First-principles data

ωB97X-D3(BJ) run on gaseous TaCl3(OiPr)⁺, singlet, cation of: trichloro(isopropoxo)tantalum finished: Hirshfeld charge q(Ta) = 0.81 e, Hirshfeld charge per Cl atom = 0.00 e, total Hirshfeld charge of the OCH(CH₃)₂ fragment = 0.17 e
ωB97X-D3(BJ) run on gaseous TaCl2Br2⁺, singlet, cation of: dibromodichlorotantalum finished: Hirshfeld charge q(Ta) = 0.67 e, Hirshfeld charge per Cl atom = 0.05 e, Hirshfeld charge per Br atom = 0.12 e